- bare TiN(100), adsorbed product of the step Ti(OiPr)4 → Ti(OiPr)3* + OiPr*, coverage 0.86 per nm²: r²SCAN on r²SCAN+rVV10 geometries (remark: not fully relaxed in its magnetic state; the product may have lower forms) work function with the adsorbate present 2.00 eV
- transition state in the aqueous cleavage of the Si-Si bond of SiH(OH)2-SiH3 (a cluster model of silicon) by water (helped by H3PO4), 3 further explicit waters, etchant at 1 mol/L, direct path with no adduct; at this point: Si-O forms, Si-Si breaks and 2 H transfers: ωB97M-V/SMD//B3LYP-D4 Wiberg bond index of the Si–Si bond to the leaving group 0.31, IAO partial charge of the central Si 1.58 e, IAO-derived partial atomic charge on the Si being displaced -0.23 e, Wiberg bond index of the forming Si–O bond 0.64
- O₃* → O₂* + O* on Ir(111) precovered with 7.8 CO/nm², A = 1.03 nm²: optB88-vdW//rev-vdW-DF2 (remark: not checked against measurements; the layer rearranges into a higher form than its reference, and a lower one may exist; an adsorbed state may be short-lived; it may split as it lands) energy of reaction with all species adsorbed separately -2.03 eV
- normal spinel MgAl₂O₄, W_Mg: HSE (remark: spin-orbit coupling matters here, and is left out; less sure for a partly filled d or f shell; the host's gap may be too narrow) (+4/+3) transition level above the valence band 1.77 eV, (+4/+3) transition level below the conduction band 5.41 eV, (+3/+2) triple donor level above the valence band 2.35 eV, (+3/+2) triple donor level below the conduction band 4.84 eV, (+2/+1) double donor level above the valence band 4.40 eV, (+2/+1) double donor level below the conduction band 2.78 eV
- InP, In_P, μ_tot(q = +4) = 0 μB, μ_tot(q = +3) = 1 μB: DD-r²SCAN (remark: one charge is never the lowest (negative U); such values missed their lab check) vertical transition energy for radiative electron capture, initial charge state +4 0.64 eV, vertical optical ionization energy, hole to the valence band, initial charge state +4 0.84 eV
- non-crystalline W₅₄B₃₆N₁₀, prepared by melt quenching, static atoms: PBEsol + Kubo-Greenwood (remark: the same calculation in r2SCAN missed its lab check on glasses; some light atoms bonded to each other; a learned potential made the glass) ρ_0 173 μΩ cm
- CH3 adsorbed on Si-terminated PtSi(011) (axes b < a < c) precovered with 4.4 PF3 per nm², 1.58 nm² cell: RPBE//rev-vdW-DF2 (remark: the same calculation in rev-vdW-DF2 missed its lab check on clean surfaces; the layer rearranges into a lower form than its reference; an adsorbed state may be short-lived; the search may have missed a lower arrangement of the layer) E_ads (negative if bound) -2.21 eV, change in adsorption energy relative to the clean surface (positive = weaker binding) 0.45 eV
- polar o-HfO₂ with 12.5% of the cations replaced by Gd and 3.12% of the O sites left vacant as compensation, uniform cation-plane-crossing switching path through Pbcm (oxygen crosses), (111) film, ε_biax = -2%, one quasirandom Hf₂₈Gd₄O₆₂ cell: r²SCAN+rVV10 (remark: 4f levels left out) transition-state volume per cation 32.93 Å3, calculated electronic band gap (at the transition state) 3.68 eV
- Ca adatom on suspended single-layer 1H-MoS₂ with a single Re_Mo substitution, at the top of the penetration barrier: r²SCAN+rVV10 vertical distance from the sheet midplane 0.00 Å, QTAIM charge of Ca 1.22 e, site-projected moment of Ca (Hirshfeld scheme) 0.11 μB, total spin moment M_tot 1 μB, minimum Ca–Re distance 2.44 Å, minimum Ca–S distance 2.46 Å
- bixbyite In₂O₃ in Ia3̄, Os_In, In site in a shell of 6 O, mean radius 2.18 Å, charge states +2 and +1 with net moments of 3 μB and 2 μB respectively: DD-r²SCAN + one-dimensional multiphonon theory with HSE06 coupling (remark: from an extrapolated curve; near or past the s-wave limit, so it only shows fast capture; depends on where the coupling is taken; such values missed their lab check badly, and real capture can be far faster) direct multiphonon electron capture cross-section at 300 K, charge state +2 2.1e-13 cm²
- AlP:Cd (F-43m, N_Cd = 7.6×10²⁰ cm⁻³, 3.12% of Al sites), periodic neutral impurities, r2SCAN lattice of the undoped host, spin-orbit coupling neglected: r²SCAN (remark: not checked against measurements) cell volume times rms matrix element of the dopant potential between valence states separated by 0.57 Å⁻¹ and lying 0.15 eV from the band edge 97 eV Å³
- OH-covered monoclinic HfO₂(1̄11) (2.3 terminal OH nm⁻², 2.3 bridging OH nm⁻²), band of the antisymmetric Hf-O stretch of O bonded to two Hf (one mode per cell) at the reacting site after the step O-H* + Hf(OMe)4 → O-Hf(OMe)3* + MeOH, simulation cell of 1.3 nm²: GGA-PBEsol (remark: not checked against measurements; the product may have lower forms) IR intensity per cell with the field normal to the surface 98 km/mol